isolated Na⁰–Ge⁰ atom pair, lowest-lying state found, measured from the free-atom dissociation limit by scalar-relativistic ωB97M-V (remark: not checked against measurements) → energy relative to the separated atoms at R = 0.45 Å 959.5 eV, energy relative to the separated atoms at R = 0.5 Å 707.5 eV, energy relative to the separated atoms at R = 0.6 Å 414.6 eV, energy relative to the separated atoms at R = 0.7 Å 252.4 eV, energy relative to the separated atoms at R = 0.8 Å 150.9 eV, energy relative to the separated atoms at R = 0.9 Å 91.18 eV
isolated N⁰–Hf⁰ atom pair, lowest-lying state found, measured from the free-atom dissociation limit by scalar-relativistic Hartree-Fock (remark: not checked against measurements; lacks spin-orbit coupling, which matters here) → energy relative to the separated atoms at R = 1.4 Å 2.220 eV, energy relative to the separated atoms at R = 1.5 Å -0.019 eV
isolated C⁰–Ti⁰ atom pair, lowest-lying state found, measured from the free-atom dissociation limit by scalar-relativistic MP2 (remark: not checked against measurements) → energy relative to the separated atoms at R = 0.8 Å 58.82 eV, energy relative to the separated atoms at R = 0.9 Å 31.75 eV, energy relative to the separated atoms at R = 1 Å 15.95 eV, energy relative to the separated atoms at R = 1.1 Å 6.769 eV, energy relative to the separated atoms at R = 1.2 Å 1.438 eV, energy relative to the separated atoms at R = 1.3 Å -1.712 eV
isolated Mg⁰–Ti⁰ atom pair, lowest-lying state found, measured from the free-atom dissociation limit by scalar-relativistic LDA (remark: not checked against measurements) → energy relative to the separated atoms at R = 0.15 Å 9336.4 eV, energy relative to the separated atoms at R = 0.2 Å 5339.8 eV, energy relative to the separated atoms at R = 0.25 Å 3347.9 eV, energy relative to the separated atoms at R = 0.3 Å 2269.0 eV, energy relative to the separated atoms at R = 0.35 Å 1615.7 eV, energy relative to the separated atoms at R = 0.4 Å 1134.5 eV
an isolated pair of neutral Ne and Cd atoms, lowest electronic state found, relative to the separate atoms by scalar-relativistic r2SCAN (remark: not checked against measurements) → energy relative to the separated atoms at R = 1.8 Å 2.924 eV, energy relative to the separated atoms at R = 2 Å 1.419 eV, energy relative to the separated atoms at R = 2.2 Å 0.716 eV, energy relative to the separated atoms at R = 2.4 Å 0.369 eV, energy relative to the separated atoms at R = 2.6 Å 0.189 eV, energy relative to the separated atoms at R = 2.8 Å 0.094 eV
an isolated pair of neutral Sb and Xe atoms, lowest electronic state found, relative to the separate atoms by scalar-relativistic LDA (remark: not checked against measurements) → energy relative to the separated atoms at R = 0.35 Å 9871.9 eV, energy relative to the separated atoms at R = 0.4 Å 6923.5 eV, energy relative to the separated atoms at R = 0.45 Å 4983.9 eV, energy relative to the separated atoms at R = 0.5 Å 3680.6 eV, energy relative to the separated atoms at R = 0.6 Å 2060.4 eV, energy relative to the separated atoms at R = 0.7 Å 1224.2 eV
isolated O⁰–Pt⁰ atom pair, lowest-lying state found, measured from the free-atom dissociation limit by scalar-relativistic CCSD(T) (remark: not checked against measurements) → energy relative to the separated atoms at R = 0.5 Å 938.5 eV, energy relative to the separated atoms at R = 0.6 Å 508.5 eV, energy relative to the separated atoms at R = 0.7 Å 280.9 eV
isolated Ar⁰–Mn⁰ atom pair, lowest-lying state found, measured from the free-atom dissociation limit by scalar-relativistic CCSD(T) (remark: not checked against measurements) → energy relative to the separated atoms at R = 3.25 Å 0.115 eV, energy relative to the separated atoms at R = 3.5 Å 0.056 eV